Computed values

## Cu2ZnGeTe4 (space group I-42m, #121), treated as non-magnetic
HSE06 results
calculated lowest direct bandgap: 0.58 eV
ρ_calc: 5.86 g/cc
lab value: Cu2ZnGeTe4 (stannite, I-42m): density = 6.067 g/cm³ (300 K, X-ray)

## PbGaO(BO3) (space group Pnma)
HSE06 results
calculated lowest direct bandgap: 4.45 eV